Formula; Symmetry; Functional; Result
Ta4Mo; R-3m; DFT-PBEsol; "elastic stiffness c33 337.4 GPa; elastic stiffness c44 79.95 GPa; polycrystalline Poisson's ratio ν (Hill average) 0.348; longitudinal wave speed cL in a polycrystal 4.486 km s⁻¹; vt (polycrystal) 2.167 km s⁻¹; Debye temperature from elastic wave velocities 281.4 K"
CaRuN; P4_2/mmc; DFT-PBEsol; "elastic stiffness c33 121.4 GPa; elastic stiffness c44 50.54 GPa; polycrystalline Poisson's ratio ν (Hill average) 0.270; longitudinal wave speed cL in a polycrystal 6.307 km s⁻¹; vt (polycrystal) 3.538 km s⁻¹; Debye temperature from elastic wave velocities 471.4 K"
Ta2HfB6; P6/mmm; DFT-PBEsol; "elastic stiffness c33 469.3 GPa; elastic stiffness c44 255.3 GPa; polycrystalline Poisson's ratio ν (Hill average) 0.196; longitudinal wave speed cL in a polycrystal 7.067 km s⁻¹; vt (polycrystal) 4.346 km s⁻¹; Debye temperature from elastic wave velocities 680.8 K"
MgPd2Zn3; P6/mmm; DFT-PBEsol; "elastic stiffness c33 252.8 GPa; elastic stiffness c44 43.44 GPa; polycrystalline Poisson's ratio ν (Hill average) 0.335; longitudinal wave speed cL in a polycrystal 4.728 km s⁻¹; vt (polycrystal) 2.355 km s⁻¹; Debye temperature from elastic wave velocities 313.8 K"
Ba2SrBr6; P-62m; vdW-DF3-opt1; "elastic stiffness c33 48.27 GPa; elastic stiffness c44 19.59 GPa; polycrystalline Poisson's ratio ν (Hill average) 0.304; longitudinal wave speed cL in a polycrystal 3.389 km s⁻¹; vt (polycrystal) 1.797 km s⁻¹; Debye temperature from elastic wave velocities 189.8 K"
NaAgTe; P6_3/mmc; DFT-PBEsol; "elastic stiffness c33 20.86 GPa; elastic stiffness c44 9.15 GPa; polycrystalline Poisson's ratio ν (Hill average) 0.308; longitudinal wave speed cL in a polycrystal 2.971 km s⁻¹; vt (polycrystal) 1.565 km s⁻¹; Debye temperature from elastic wave velocities 176.9 K"
CdZn2SeTe2; P3m1; DFT-PBEsol; "elastic stiffness c33 93.51 GPa; elastic stiffness c44 17.16 GPa; polycrystalline Poisson's ratio ν (Hill average) 0.322; longitudinal wave speed cL in a polycrystal 3.634 km s⁻¹; vt (polycrystal) 1.862 km s⁻¹; Debye temperature from elastic wave velocities 204.6 K"
BaAu2Al3; P6/mmm; DFT-PBEsol; "elastic stiffness c33 167.9 GPa; elastic stiffness c44 46.07 GPa; isotropically averaged Drude plasma energy 5.588 eV; Drude ħω_p (ab-plane component) 5.246 eV; Drude plasma frequency for light polarized along c 6.215 eV; orientation-averaged ρλ product 13.49 10⁻¹⁶ Ω m²"
Na2LiRhCl6; R3; DFT-PBEsol; "elastic stiffness c33 21.27 GPa; elastic stiffness c44 6.03 GPa; polycrystalline Poisson's ratio ν (Hill average) 0.266; longitudinal wave speed cL in a polycrystal 3.250 km s⁻¹; vt (polycrystal) 1.835 km s⁻¹; Debye temperature from elastic wave velocities 211.9 K"
Hf2SSe2Te; P3m1; rVV10; "elastic stiffness c33 42.68 GPa; elastic stiffness c44 10.57 GPa; polycrystalline Poisson's ratio ν (Hill average) 0.242"
Ca2AsCl; P4/mmm; vdW-DF2; "elastic stiffness c33 123.9 GPa; elastic stiffness c44 23.65 GPa; polycrystalline Poisson's ratio ν (Hill average) 0.215; longitudinal wave speed cL in a polycrystal 5.223 km s⁻¹; vt (polycrystal) 3.147 km s⁻¹; Debye temperature from elastic wave velocities 343.8 K"
Nb5Ru; P4/mmm; DFT-PBEsol; "elastic stiffness c33 326.0 GPa; elastic stiffness c44 50.01 GPa; polycrystalline Poisson's ratio ν (Hill average) 0.375; longitudinal wave speed cL in a polycrystal 5.510 km s⁻¹; vt (polycrystal) 2.467 km s⁻¹; Debye temperature from elastic wave velocities 323.6 K"